DFT results

| formula | system | functional | remark | result |
|---|---|---|---|---|
| step Al(CH3)2Cl* → Al(CH3)2* + Cl* on EtCp-precovered NiAl(110) (Al/Ni termination, 3.0 EtCp nm⁻²) | 1.64 nm² cell | rev-vdW-DF2 | getting through the layer probably has a higher barrier | aluminum-chlorine distance in the activated complex (bond being broken) 2.70 angstrom; imaginary frequency of the transition state (magnitude, rigid slab) 65 1/cm; net Bader charge on the adsorbate in the activated complex -0.18 e; ΔE_ZPE‡ for the forward reaction 0.00 eV |
| the reaction Al(CH3)2Cl* → Al(CH3)2* + Cl* on Al/Sc-terminated Al3Sc(111) precovered with 2.5 acac per nm² | 2.03 nm² cell, acac: acetylacetonate | rev-vdW-DF2 | the barrier may be too high, as the path starts above the reactants' lowest state | aluminum-chlorine distance in the activated complex (bond being broken) 3.50 angstrom; imaginary frequency of the transition state (magnitude, rigid slab) 18 1/cm; net Bader charge on the adsorbate in the activated complex -1.15 e; ΔE_ZPE‡ for the forward reaction -0.01 eV |
| the reaction AlCl3* → AlCl2* + Cl* on Al-terminated Al3Ti(110) precovered with 17.9 Ti per nm² | 1.4 nm² cell | rev-vdW-DF2 | the surface itself rearranges; the program warned about an electronic state | aluminum-chlorine distance in the activated complex (bond being broken) 2.83 angstrom; imaginary frequency of the transition state (magnitude, rigid slab) 17 1/cm; ΔE_ZPE‡ for the forward reaction -0.01 eV |